Computed values

Compound & Symmetry & System & Theory & Remark & Volume [Å³ per atom] \\
\hline
Zr5Hg & P4/mmm & - & HISS & - & 23 \\
Li$_{2}$GaBS$_{4}$ & #82 & - & PBEsol+D3(BJ) & - & 17 \\
AgMnO$_{2}$ & #12 & (100)-plane biaxial strain: -2% & HSE06 & not the ground state & 12 \\
K2CdSnS4 & C2 & - & SevenNet-l3i5 (machine-learned potential) & - & 30 \\